{"formula": "Ruddlesden–Popper Sr3Ti2O7", "sg": "I4/mmm", "case": "Hf substituting for Sr (9-fold site), 8.33% Hf", "xc": "r2SCAN+D3(BJ)", "remark": "doubtful: the moment doesn't fit the electron count, so bands are partly filled on this k-mesh", "total spin magnetic moment of the cell [Bohr magnetons]": 1.55, "highest spin moment of any atom [Bohr magnetons]": 0.204}
{"formula": "Ba₂BiLi₂Sb", "sg": "P6̄m2", "case": "Ni_Li center (next to 3 Bi), site fraction 1/8", "xc": "r²SCAN", "remark": "doubtful: the moment doesn't fit the electron count, so bands are partly filled on this k-mesh", "total spin magnetic moment of the cell [Bohr magnetons]": 0.900, "highest spin moment of any atom [Bohr magnetons]": 0.657}
{"formula": "orthorhombic calcium zirconium oxide", "sg": "Pnma", "case": "K_Zr center, site fraction 1/8", "xc": "LDA", "total spin magnetic moment of the cell [Bohr magnetons]": 3, "highest spin moment of any atom [Bohr magnetons]": 0.563}
{"formula": "Al₃As₄Ga₄P₃", "sg": "R3m", "case": "Pᵢ× center, 42-atom supercell", "xc": "AM05", "remark": "doubtful", "total spin magnetic moment of the cell [Bohr magnetons]": 0.307, "highest spin moment of any atom [Bohr magnetons]": 0.063}
{"formula": "fergusonite YNbO4", "sg": "C2/c", "case": "Se substituting for Nb, 1 in 4", "xc": "HLE17", "total spin magnetic moment of the cell [Bohr magnetons]": 0.998, "highest spin moment of any atom [Bohr magnetons]": 0.277}
{"formula": "Sr6ZrO8", "sg": "Fm-3m", "case": "P substituting for O (6-fold site), 12.5% P", "xc": "PBEsol", "total spin magnetic moment of the cell [Bohr magnetons]": 1, "highest spin moment of any atom [Bohr magnetons]": 0.256}
{"formula": "CaNi₄O₈", "sg": "R3̄m", "case": "S_O center (site 1 of 2), site fraction 1/16", "xc": "r²SCAN", "total spin magnetic moment of the cell [Bohr magnetons]": 3.962, "highest spin moment of any atom [Bohr magnetons]": 1.689}
{"formula": "Hf₂S₄Se₂Zr", "sg": "P3̄m1", "case": "V_Se× center, 36-atom supercell", "xc": "r2SCAN+D3(BJ)", "remark": "doubtful: the moment doesn't fit the electron count, so bands are partly filled on this k-mesh", "total spin magnetic moment of the cell [Bohr magnetons]": 1.78, "highest spin moment of any atom [Bohr magnetons]": 0.258}
{"formula": "Ge₂O₈TiZr", "sg": "Cmm2", "case": "Sb_Ge center (site 1 of 2), site fraction 1/4", "xc": "LDA", "remark": "doubtful", "total spin magnetic moment of the cell [Bohr magnetons]": 0.349, "highest spin moment of any atom [Bohr magnetons]": 0.150}
{"formula": "chalcopyrite cadmium tin arsenide", "case": "Ag_Cd center, site fraction 1/8", "xc": "HSE06", "remark": "doubtful", "total spin magnetic moment of the cell [Bohr magnetons]": 0.250, "highest spin moment of any atom [Bohr magnetons]": 0.028}
{"formula": "BrHSZr", "case": "V_Zr× center in a sheet, 48-atom supercell", "xc": "r²SCAN", "total spin magnetic moment of the cell [Bohr magnetons]": 2, "highest spin moment of any atom [Bohr magnetons]": 0.164}
{"formula": "CsFeO₈S₂", "sg": "P3̄", "case": "V_O× center (2-fold site), 36-atom supercell", "xc": "r2SCAN+rVV10", "remark": "not the ground state", "total spin magnetic moment of the cell [Bohr magnetons]": 15, "highest spin moment of any atom [Bohr magnetons]": 4.069}
{"formula": "CrMg₅O₁₈Si₆", "sg": "Imm2", "case": "close dopant pair", "xc": "PBEsol", "total spin magnetic moment of the cell [Bohr magnetons]": 8, "highest spin moment of any atom [Bohr magnetons]": 3.206, "binding energy E_b of the defect pair (negative for attraction) [eV]": 0.016}
{"formula": "chalcopyrite copper gallium telluride", "case": "Se_Cu center, site fraction 1/16", "xc": "LDA", "total spin magnetic moment of the cell [Bohr magnetons]": 0.956, "highest spin moment of any atom [Bohr magnetons]": 0.383}
{"formula": "Cl₂FHSr₂", "sg": "P4̄m2", "case": "Se_Cl center, site fraction 1/16", "xc": "PBEsol", "total spin magnetic moment of the cell [Bohr magnetons]": 1}
{"formula": "C (carbon)", "sg": "P6/mmm", "case": "Hᵢ× center, 72-atom supercell", "xc": "SCAN", "total spin magnetic moment of the cell [Bohr magnetons]": 1, "highest spin moment of any atom [Bohr magnetons]": 0.373}
{"formula": "AmI₂ (americium(II) iodide)", "sg": "P2₁/c", "case": "Se_I center (3-fold site), site fraction 1/16", "xc": "r²SCAN", "total spin magnetic moment of the cell [Bohr magnetons]": 55, "highest spin moment of any atom [Bohr magnetons]": 6.702}
{"formula": "Mo₂S₈VW", "sg": "P3m1", "case": "v_S× center (site 6 of 8), 36-atom supercell", "xc": "HSE06+D3(BJ)", "total spin magnetic moment of the cell [Bohr magnetons]": 3.096, "highest spin moment of any atom [Bohr magnetons]": 1.167}
{"formula": "Mo₇Ni", "sg": "Im3̄m", "case": "Co_Ni center, site fraction 1/4", "xc": "r²SCAN", "remark": "doubtful", "total spin magnetic moment of the cell [Bohr magnetons]": 2.5}
{"formula": "I₆Na₂SbTl", "sg": "R3", "case": "Mg_Na center (site 1 of 2), site fraction 1/8", "xc": "r2SCAN+rVV10", "total spin magnetic moment of the cell [Bohr magnetons]": 1, "highest spin moment of any atom [Bohr magnetons]": 0.165}
{"formula": "beta-indium monoselenide", "sg": "P6₃/mmc", "case": "Al_Se center, site fraction 1/16", "xc": "vdW-DF2", "remark": "doubtful: the moment doesn't fit the electron count, so bands are partly filled on this k-mesh", "total spin magnetic moment of the cell [Bohr magnetons]": 0.652, "highest spin moment of any atom [Bohr magnetons]": 0.053}
{"formula": "Mg₂O₇Zn₅", "sg": "Imm2", "case": "V_Zn× center (site 3 of 3), 28-atom supercell", "xc": "r2SCAN+D4", "total spin magnetic moment of the cell [Bohr magnetons]": 2, "highest spin moment of any atom [Bohr magnetons]": 0.364}
{"formula": "AgBF₄ (silver(I) tetrafluoroborate)", "sg": "Cmcm", "case": "O_F center (site 1 of 2), site fraction 1/24", "xc": "PBEsol", "total spin magnetic moment of the cell [Bohr magnetons]": 1, "highest spin moment of any atom [Bohr magnetons]": 0.290}
{"formula": "beta-tellurium trioxide", "case": "Ta_Te center, Ta doping level: 12.5%", "xc": "mBEEF", "total spin magnetic moment of the cell [Bohr magnetons]": 0.999, "highest spin moment of any atom [Bohr magnetons]": 0.052}